{"formula": "ligand redistribution Ti(CH3)Cl3(g) + SiH2Cl2(g) → TiH(CH3)Cl2(g) + SiHCl3(g)", "xc": "ωB97M-V//ωB97X-D3(BJ)", "remark": "not checked against measurements", "ΔHr(T = 298 K) [kJ mol⁻¹]": 88.0, "reaction Gibbs energy ΔrG at 100 °C and 1 bar [kJ mol⁻¹]": 83.3, "reaction Gibbs energy ΔrG at 200 °C and 1 bar [kJ mol⁻¹]": 82.0, "reaction Gibbs energy ΔrG at 300 °C and 1 bar [kJ mol⁻¹]": 80.6, "reaction Gibbs energy ΔrG at 400 °C and 1 bar [kJ mol⁻¹]": 79.2}
{"formula": "gas-phase reaction RuF5 + CH3OH → Ru(CH3O)F4 + HF", "xc": "r2SCAN-D4//ωB97X-D3(BJ)", "remark": "the same calculation in ωB97M-V missed its lab check on transition metals' reaction enthalpies", "ΔHr(T = 298 K) [kJ mol⁻¹]": -69.4}
{"formula": "gas-phase protolysis MoCp2Cl2 + HCOOH → Mo(HCOO)Cp2Cl + HCl", "xc": "r2SCAN-D4//ωB97X-D3(BJ)", "remark": "the same calculation in ωB97M-V missed its lab check on transition metals' reaction enthalpies", "ΔHr(T = 298 K) [kJ mol⁻¹]": 17.8}
{"formula": "gas-phase reaction Al(C2H5)(OH)2 + H2O → Al(OH)3 + C2H6", "xc": "ωB97M-V//ωB97X-D3(BJ)", "ΔHr(T = 298 K) [kJ mol⁻¹]": -138.8, "reaction Gibbs energy ΔrG at 100 °C and 1 bar [kJ mol⁻¹]": -134.1, "reaction Gibbs energy ΔrG at 200 °C and 1 bar [kJ mol⁻¹]": -133.2, "reaction Gibbs energy ΔrG at 300 °C and 1 bar [kJ mol⁻¹]": -132.2, "reaction Gibbs energy ΔrG at 400 °C and 1 bar [kJ mol⁻¹]": -131.3}
{"formula": "ligand redistribution MoO2Cl2(g) + SiF4(g) → MoO2ClF(g) + SiClF3(g)", "xc": "r2SCAN-D4//ωB97X-D3(BJ)", "remark": "not checked against measurements", "ΔHr(T = 298 K) [kJ mol⁻¹]": 54.2}
{"formula": "gas-phase protolysis Mo((CH3)3CN)2(N(CH3)2)2 + H2O2 → Mo((CH3)3CN)2(N(CH3)2)(OOH) + HN(CH3)2", "xc": "ωB97M-V//ωB97X-D3(BJ)", "remark": "this method missed its lab check on transition metals' reaction enthalpies", "ΔHr(T = 298 K) [kJ mol⁻¹]": -35.7, "reaction Gibbs energy ΔrG at 100 °C and 1 bar [kJ mol⁻¹]": -34.8, "reaction Gibbs energy ΔrG at 200 °C and 1 bar [kJ mol⁻¹]": -35.3, "reaction Gibbs energy ΔrG at 300 °C and 1 bar [kJ mol⁻¹]": -35.8, "reaction Gibbs energy ΔrG at 400 °C and 1 bar [kJ mol⁻¹]": -36.4}
{"formula": "gas-phase reaction between Al(CH3)2Cl and GeH2 yielding the insertion product Al(GeH2Cl)(CH3)2", "xc": "r2SCAN-D4//ωB97X-D3(BJ)", "remark": "the bond is only partly broken in the product", "ΔHr(T = 298 K) [kJ mol⁻¹]": -127.3}
{"formula": "gas-phase reaction Ta(CH3)3Cl2 + CH3CH2OH → Ta(CH3CH2O)(CH3)2Cl2 + CH4", "xc": "PBE0-D3(BJ)//ωB97X-D3(BJ)", "remark": "the same calculation in ωB97M-V missed its lab check on transition metals' reaction enthalpies", "ΔHr(T = 298 K) [kJ mol⁻¹]": -173.6}